Calculated properties

formula, space group, method, remark, result
trigonal Ga3 Ge2 O14 Sr3 Ta1, P321, hybrid DFT (HSE06), -, electronic part of the relative permittivity (εel) 3.23; refractive index 1.80; refractive index anisotropy (Δn) 0.056; R (below Eg) 0.081; αe 31.8 Å³ per formula unit
trigonal F6 In1 Mn1 Sc1, P312, r2SCAN+U and HSE06, -, electronic part of the relative permittivity (εel) 2.42; ionic part of the relative permittivity 11.1; refractive index 1.55; refractive index anisotropy (Δn) 0.010; R (below Eg) 0.047; αe 12.0 Å³ per formula unit
trigonal Ga5 O14 Sn1 Y3, P321, DFT (r2SCAN), has imaginary modes, electronic part of the relative permittivity (εel) 3.73; refractive index 1.93; refractive index anisotropy (Δn) 0.044; R (below Eg) 0.101; αe 32.1 Å³ per formula unit; maximum polar-mode LO frequency ωLO 751 cm-1
monoclinic Al3 Ga1 N4, Cm, DFT (r2SCAN), -, electronic part of the relative permittivity (εel) 4.47; ionic part of the relative permittivity 4.08; refractive index 2.11; refractive index anisotropy (Δn) 0.041; R (below Eg) 0.128; αe 10.9 Å³ per formula unit